Simulation summary

wurtzite gallium nitride, Pt replacing Ga, charge +2, spin 1/2, about Cs symmetry, nucleus: Pt with 4 N at 1.96 to 1.98 Å, part of the defect and with the most spin
functional: r2SCAN on HSE06 geometries
net spin on the atom (in its Voronoi cell): 0.402 electrons

low quartz (silica), Zr replacing Si neighboring the Cu interstitial, charge +2, spin 1/2, about C1 symmetry, nucleus: O with 2 Si at 1.64 to 1.66 Å and 1 Cu at 2.28 Å, 2.28 Å from the atom with the most spin
functional: r2SCAN on HSE06 geometries
quadrupole coupling eQVzz/h of ¹⁷O: -4.40 MHz
net spin on the atom (in its Voronoi cell): 0.033 electrons

reaction Al(CH3CH(CH2)CH3)2(Cp)* → Al(CH3CH(CH2)CH3)(Cp)* + CH3CH(CH2)CH3* on Al/Cu-terminated θ-CuAl2(101)
functional: optB88-vdW//rev-vdW-DF2
remark: this method puts whole depositions too far uphill
reaction energy (each species adsorbed separately): -0.05 eV

pristine (001) facet of m-HfO2, Si atom (bonded to 3 Cl and Si) of intact adsorbed Si2Cl6, coverage 0.95 per nm²
functional: HSE06 ΔSCF on r2SCAN+rVV10 geometries
remark: not checked against measurements; the surface is metastable, as it has a lower form; at best metastable, as a reacted form is lower
core-level Si 2p3/2 binding-energy shift (relative to Si bonded to 3 Cl and Si in gaseous Si2Cl6): -1.70 eV

3C-silicon carbide, C on the Si site neighboring N replacing C, 3C polytype, charge 0, spin 1/2, about C3v symmetry, nucleus: Si with 4 C at 1.87 to 1.91 Å, 2.66 Å from the atom with the most spin, mean of 3 alike
functional: PBEsol on HSE06 geometries
net spin on the atom (in its Voronoi cell): 0.023 electrons

antimonselite (antimony selenide), Si interstitial
functional: HSE06
remark: a lower state may be missing; this method missed its lab check
transition level above valence band (+4/+2): 0.45 eV
transition level below conduction band (+4/+2): 1.00 eV
transition level above valence band (+2/0): 1.39 eV
transition level below conduction band (+2/0): 0.05 eV

β-silicon nitride [P6_3/m], Hf replacing Si neighboring Si on the N site, charge -2, spin 1/2, on the N site with 3 Si at a mean 1.74 Å, about C1 symmetry, nucleus: Si with 4 N at 1.70 to 1.75 Å, 5.11 Å from the atom with the most spin
functional: r2SCAN on HSE06 geometries
net spin on the atom (in its Voronoi cell): 0.010 electrons

*Al(CH3)Cl → *Al(CH3) + *Cl over Ni(111)
functional: RPBE//rev-vdW-DF2
remark: the saddle is mainly another motion than the bond's breaking
activation barrier from the adsorbed reactant: 0.12 eV

F dopant at the O site of amorphous Ga-Zn-O with cation ratio Ga:Zn = 5:1, mean over 3 sites with 3 Ga around the defect's anion, Fermi level at the conduction band minimum, against ½F2 and ½O2
functional: HSE06
remark: a learned potential made the glass; not checked against measurements
formation energy (charge +1): 0.36 eV

gas-phase addition WO2Cl2 + SiH3N(CH3)2 → WO(N(CH3)2)(SiH3O)Cl2
functional: r2SCAN-D4//ωB97X-D3(BJ)
remark: not checked against measurements
reaction enthalpy at 298 K: -111.2 kJ/mol

anatase TiO2 (I41/amd) with Sb/(Sb+Ti) = 1.56% (4.6×10²⁰ cm⁻³), periodic array of neutral dopants, at the undoped r2SCAN lattice, no spin-orbit coupling
functional: r²SCAN
remark: not checked against measurements
band velocity relative to the undoped band's (corrected for the array's band folding, at the Fermi surface): 0.98
spectral weight kept by the unfolded band (at the Fermi surface): 97 %
share of the band on Sb (at the Fermi surface): 0.0 %
share of the band on the replaced atom before doping (at the Fermi surface): 1.5 %

all-amorphous HfO2-on-Al2O3 stack, O atom (bonded to 4 Hf at 2.06 to 2.50 Å; 2.6 Å from the defect's centre; 4.3 Å into the amorphous HfO2 from the interface) at an O vacancy (charge 0; 5.1 Å into the amorphous HfO2 from the interface) in a stack
functional: HSE06 ΔSCF
remark: atoms' shifts narrowly missed their lab check; one small model of the interface
core-level O 1s binding-energy shift (relative to the mean line inside the amorphous HfO2 without the defect): -0.06 eV

W(110), with half a layer of O in threefold hollows (2×1), surface W atom (bonded to 2 O and 10 W, and to Cl of the adsorbate; 1.1 Å below the adsorbate-free surface's top heavy atom) beside reacted HfCl4 (split into Cl3Hf (on O and W) and Cl (on W)), coverage 0.88 per nm²
functional: r2SCAN ΔSCF on r2SCAN+rVV10 geometries
remark: its lab check passed, but had no case like this; other products may be lower
core-level W 4f7/2 binding energy (from the Fermi level, calibrated to one measured line): 31.98 eV
core-level W 4f7/2 binding-energy shift (relative to the substrate's own line): 0.59 eV
initial-state part of the W 4f7/2 shift (relative to the substrate's own line): 0.73 eV
final-state (screening) part of the W 4f7/2 shift (relative to the substrate's own line): -0.14 eV

C6H6 surface species on tetragonal MoSi2(110) with Mo and Si in the outermost layer
functional: RPBE//rev-vdW-DF2
remark: the same calculation in rev-vdW-DF2 missed its lab check
adsorption energy (negative if bound): 0.30 eV
formation energy (against CH4(g) and H2(g)): 7.30 eV

SiO2-covered Si(111), O atom (bonded to 2 Si at 1.63 to 1.66 Å with an angle of 137°; 3.3 Å from the defect's centre; 0.8 Å into the amorphous SiO2 from the interface) at interstitial H (charge 0; spin moment 1 μB; 2.0 Å into the amorphous SiO2 from the interface) in a stack
functional: HSE06
remark: one small model of the interface; a bond of the stack has broken
intrinsic-atomic-orbital (IAO) charge of O (ground state): -0.90 e

bare (110) surface of InAs, etch step CHF3(g) → CHF2 (on 1 As) + F (on 1 In) (CHF3 breaking its C-F bond), 1.57 nm² cell
functional: RPBE//r2SCAN+rVV10
remark: not checked against measurements
adsorption energy before reaction (negative if bound): 0.11 eV
reaction energy (from the separated reactants to the product): 0.03 eV

reaction Ni(acac)2* → Ni(CH3C(O)CHC(CH2)O)(acac)* + H* on Ni/Si-terminated NiSi(111) precovered with 1.3 acac per nm², 1.54 nm² cell, acac: acetylacetonate
functional: rev-vdW-DF2
remark: this method missed its lab check on clean surfaces' barriers; it binds differently on the clean surface
energy of the transition state less that on the clean surface, both relative to the gas: 1.40 eV

gas-phase dissociative ionization e⁻ + LaH(NMe2)2 → LaH(NMe2) + NMe2⁺ (rearranged) + 2 e⁻
functional: B2GP-PLYP-D3(BJ)//ωB97X-D3(BJ)
remark: not checked against measurements
thermochemical threshold energy at 0 K: 9.34 eV

the reaction cyclo[CH(SiI2)CHCHCHCH]* → (Cp)* + SiI2* on Sc/Si-terminated ScSi(010) (axes c < a < b)
functional: harmonic transition-state theory on rev-vdW-DF2
remark: this method missed its lab check on barriers; a reactant or product has no intact minimum; further bonds break past the saddle
log10 of the forward rate constant in s⁻¹ (200 °C): 7.0
log10 of the forward rate constant in s⁻¹ (300 °C): 8.1
log10 of the forward rate constant in s⁻¹ (400 °C): 8.9

solid Cr(C14H17)2 (C14H17 has SMILES Cc1cc2c(C)c(C)c(C)c(C)c2[cH-]1), molecular crystal, space group C2/c, 2 formula units per primitive cell
functional: PBE0-D4//rev-vdW-DF2
remark: the same calculation in rev-vdW-DF2 missed its lab check on differences between like compounds
static sublimation energy (no vibrations): 130.9 kJ/mol
sublimation enthalpy at 298 K (estimated as the static energy minus 2RT): 126.0 kJ/mol
D4 dispersion part of the static sublimation energy: 158.5 kJ/mol

amorphous GeS2, reaction S-S + CH3OH → S-OCH3 + H-S of one molecule with one S-S bond, at one 2.06 Å bond picked for a low transition state, with the attacked S bonded to 1 S and 1 Ge, and the leaving S to 1 S and 1 Ge at an angle of 100° to the bond
functional: transition-state theory on r2SCAN+rVV10
remark: not checked against measurements; a learned potential made the glass; other bonds change too; the highest of 2 saddles; a higher saddle may lie on the way; no tunnelling or back reaction
log10 of the prefactor in s⁻¹ (including the zero-point term, 900 °C): 11.1

the second intermediate in the aqueous cleavage of the Si-N bond of Si(NHSiH3)(NH2)2-NHSiH3 (a cluster model of silicon nitride) by HF with HCl, 3 further explicit waters, etchant at 1 mol/L, its parts already together, associative path; at this point: adduct
functional: ωB97M-V/SMD//B3LYP-D4
Si-N Wiberg bond order (bond to the leaving group): 0.65
intrinsic atomic orbital charge on the central Si: 1.75 e
intrinsic atomic orbital charge on the leaving N: -1.15 e

gaseous SiF(OH)3, name: fluorotrihydroxysilane
functional: binary-encounter-Bethe (BEB) theory on G0W0 levels//ωB97X-D3(BJ)
remark: not checked against measurements
electron-impact ionization rate coefficient (Maxwellian electrons, kT = 2 eV): 5.2e-17 m³/s
electron-impact ionization rate coefficient (Maxwellian electrons, kT = 3 eV): 7e-16 m³/s
electron-impact ionization rate coefficient (Maxwellian electrons, kT = 5 eV): 6.7e-15 m³/s
electron-impact ionization rate coefficient (Maxwellian electrons, kT = 10 eV): 4.6e-14 m³/s

zincblende zinc sulfide [F-43m], Rh replacing Zn
functional: HSE06
emission width at 300 K (hole capture at charge -1): 0.37 eV

an SnS-type monolayer of PbSnTe2 (Sn and Te above, Pb and Te below), in a form with the polar displacement along the diagonal, on its own relaxed lattice
functional: r2SCAN+rVV10
remark: not checked against measurements
energy relative to the polar form: 1.07 meV per 4-atom cell

platinum dialuminide [Fm-3m], Ag replacing Pt
functional: PBEsol on r2SCAN geometries
remark: not checked against measurements
solution energy (against bulk Ag and bulk Pt): 2.41 eV

B1 magnesium oxide, Sc replacing Mg neighboring Ti replacing Mg, in its lowest form at each charge
functional: DD-r2SCAN
remark: the pair may not be bound; not checked against measurements
transition level above valence band (+2/+1): 5.37 eV
pressure coefficient of the transition level's height above the valence band (+2/+1): -1 meV/GPa
pressure coefficient of the transition level's depth below the conduction band (+2/+1): 66 meV/GPa

isolated Na adatom on the bare AlN(10-10) surface
functional: rev-vdW-DF2
remark: the same calculation in r2SCAN+rVV10 missed its lab check on barriers
hopping diffusion barrier in the easiest direction: 0.044 eV
hopping diffusion barrier in the second easiest direction: 0.672 eV

Rh(100) slab, initially bare, with N surface coverage of 7.0 atoms per square nanometre, reaction NH3(g) → N(surface) + 3/2 H2(g), 1.15 nm² cell
functional: r2SCAN+rVV10
remark: this method missed its lab check; its electronic state is in doubt; r2SCAN+rVV10's magnetism here may be an artefact
mean reaction energy (from zero up to this coverage): 0.33 eV

reaction Mo(N(CH3)2)3(NH3)* → Mo(HN(CH3)2)(N(CH3)2)2(NH2)* on Mo/N-terminated β-Mo2N(001)
functional: rev-vdW-DF2
remark: this method puts whole depositions too far uphill
reaction energy (each species adsorbed separately): -0.62 eV

cubic diamond (carbon), substitutional Al neighboring a C self-interstitial, charge -2, Cs symmetry
functional: PBEsol at r2SCAN's lattice
remark: the defect has a further local mode, which wasn't calculated
bond length C-C (the shortest at the defect): 1.327 Å

a-InGaZnO (In:Ga:Zn = 1:4:1), O atom (bonded to 2 Ga and 2 Zn; to 3 Ga and 1 Zn without the defect; 2.79 Å from the defect) at interstitial H (charge -1; as a hydroxyl; nearest metals Zn at 2.4 Å, Ga at 2.5 Å, In at 2.6 Å, Zn at 2.7 Å and Zn at 2.7 Å)
functional: r²SCAN
remark: such values missed their lab check; a learned potential made the glass; it may ionize in a larger cell; metals trap two of the electrons, and in HSE06 such forms are almost never as stable as charge +1
quadrupole coupling C_Q of ¹⁷O: -4.34 MHz
field-gradient asymmetry η: 0.86